* gaseous SiH2Me, name: dihydrido(methyl)silicon: G0W0@ωB97X-D3(BJ)//ωB97X-D3(BJ) (remark: not checked against measurements) binding energy of occupied level 7 (counted from the highest, with levels of like energy grouped) 22.9 eV
* gaseous Mo(C2H4)(CO)4, name: tetracarbonyl(ethylene)molybdenum: G0W0@ωB97X-D3(BJ)//ωB97X-D3(BJ) (remark: not checked against measurements) binding energy of occupied level 7 (counted from the highest, with levels of like energy grouped) 14.3 eV, binding energy of occupied level 8 (counted from the highest, with levels of like energy grouped) 14.8 eV, binding energy of occupied level 9 (counted from the highest, with levels of like energy grouped) 15.1 eV, binding energy of occupied level 10 (counted from the highest, with levels of like energy grouped) 15.3 eV, binding energy of occupied level 11 (counted from the highest, with levels of like energy grouped) 15.8 eV, binding energy of occupied level 12 (counted from the highest, with levels of like energy grouped) 16.6 eV
* gaseous Mo(NMe2)3, name: tris(dimethylamido)molybdenum: G0W0@ωB97X-D3(BJ)//ωB97X-D3(BJ) (remark: not checked against measurements) binding energy of occupied level 7 (counted from the highest, with levels of like energy grouped) 11.4 eV, binding energy of occupied level 8 (counted from the highest, with levels of like energy grouped) 11.8 eV, binding energy of occupied level 9 (counted from the highest, with levels of like energy grouped) 12.8 eV, binding energy of occupied level 10 (counted from the highest, with levels of like energy grouped) 13.5 eV, binding energy of occupied level 11 (counted from the highest, with levels of like energy grouped) 14.8 eV, binding energy of occupied level 12 (counted from the highest, with levels of like energy grouped) 15.1 eV
* gaseous AlMe(NEtMe), name: (ethylmethylamido)(methyl)aluminium: G0W0@ωB97X-D3(BJ)//ωB97X-D3(BJ) (remark: not checked against measurements) binding energy of occupied level 7 (counted from the highest, with levels of like energy grouped) 13.0 eV, binding energy of occupied level 8 (counted from the highest, with levels of like energy grouped) 13.8 eV, binding energy of occupied level 9 (counted from the highest, with levels of like energy grouped) 14.2 eV, binding energy of occupied level 10 (counted from the highest, with levels of like energy grouped) 14.7 eV, binding energy of occupied level 11 (counted from the highest, with levels of like energy grouped) 15.6 eV, binding energy of occupied level 12 (counted from the highest, with levels of like energy grouped) 16.3 eV